DFT results

| Crystal | Symmetry | System | Method | Remark | Result |
|---|---|---|---|---|---|
| Ru(0001), with a quarter layer of O in hcp hollows (2×2) | - | C atom (bonded to 3 H and C; one of 3 alike) of intact adsorbed tBuOH, coverage 0.99 per nm² | PBEsol ΔSCF on r2SCAN+rVV10 geometries | its lab check passed, but had no case like this; the hole is probably overscreened in this small cell | C 1s binding energy (referenced to the Fermi level, calibrated to one measured line) 284.74 eV |
| cubic AlRu | Pm-3m, No. 221 | suspended (110)-oriented film, 1.05 nm in thickness,, 5-atomic-layer slab, ordered N adsorption on the top side at a coverage of 7.9 × 10¹⁴ atoms/cm², conduction along [1-10] at 300 K | PBEsol on rescaled r2SCAN geometries | not checked against measurements; functionals differ widely on its moments | width-normalised Sharvin conductance GSh/W 7.29 G₀/nm; G_ballistic/A 0.537 ×10¹⁵ S/m²; ballistic conductance per area normalized to the bulk value 0.392; conductivity normalised by its bulk value at the same constant τ 0.193; ballistic conductance relative to the clean film along the same crystal direction 0.582 |